We ran MACE-MPA-0 (machine-learned potential) on Al$_3$AsP$_2$ [Cm] and found that its min. optical phonon freq. at Γ (imag. as negative) is 81.74 cm^-1.